polar orthorhombic (Pca21) Hf0.25Zr0.75O2 with Ca on 6.25% of the cation sites and compensating vacancies on 3.12% of the O sites, stress-free, one quasi-random Zr23Hf7Ca2O62 cell, single domain, axis 1 the long one and 3 along the polarization as counted from fluorite by r²SCAN+rVV10 -> clamped-ion piezoelectric constant e33 0.55 C m⁻², internal-strain part of the piezoelectric stress constant e33 -1.82 C m⁻², unrelaxed-ion elastic constant C33 412 GPa
Pca2₁ HfO2 with 6.25% Lu on cation sites, compensated by vacancies on 1.56% of O sites, (001) film at -2% biaxial strain, one quasi-random Hf30Lu2O63 cell, single domain, axis 1 the long one and 3 along the polarization as counted from fluorite by r²SCAN+rVV10 -> clamped-ion piezoelectric constant e33 0.63 C m⁻², internal-strain part of the piezoelectric stress constant e33 -1.38 C m⁻², unrelaxed-ion elastic constant C33 466 GPa
wurtzite AlN co-doped with 25% Mg and 25% Zr on the cation sublattice, with the dopants restricted to every other basal plane, stress-free, Al24Mg12Zr12N48 cell, single domain by r²SCAN+rVV10 -> clamped-ion piezoelectric constant e33 -0.55 C m⁻², internal-strain part of the piezoelectric stress constant e33 2.63 C m⁻², unrelaxed-ion elastic constant C33 355 GPa
wurtzite ZnS with Ca on 33.3% of the cation sites, stress-free, one quasi-random Zn32Ca16S48 cell, single domain by r²SCAN+rVV10 -> clamped-ion piezoelectric constant e33 -0.49 C m⁻², internal-strain part of the piezoelectric stress constant e33 1.47 C m⁻², unrelaxed-ion elastic constant C33 142 GPa
HfO2:(Al,Mo) in the polar Pca2₁ phase, on 12.5% and 6.25% of cation sites respectively, stress-free, one quasi-random Hf26Al4Mo2O64 cell, single domain, axis 1 the long one and 3 along the polarization as counted from fluorite by r²SCAN+rVV10 -> clamped-ion piezoelectric constant e33 0.49 C m⁻², internal-strain part of the piezoelectric stress constant e33 -2.42 C m⁻², unrelaxed-ion elastic constant C33 464 GPa